DFT results

compound & space group & method & remark & alloy formation enthalpy from the Pmmn parent compounds VPt3 and TaPt3 [meV atom⁻¹] \\
\hline
TaVPt6 & Pmm2 & OFR2 & doubtful: it includes the strain energy of another functional's geometry & 4.983 \\